Calculated properties

1. O vacancy with added N near the amorphous HfO$_{2}$/amorphous In$_{2}$O$_{3}$ interface, 1.3 Å into the a-In$_{2}$O$_{3}$ from interface 1: HSE06 (remark: one site in one model; one charge is only metastable; the glass itself may hold the carrier; this method missed its lab check) 0/-1 trap level above the valence band edge of amorphous In$_{2}$O$_{3}$ 2.05 eV